Calculated properties

Calculations on hexagonal RhAl3 in P63/mmc, #194 (fixed CoAl3 cell) with r2SCAN yield a calculated Eg of 0.00 eV.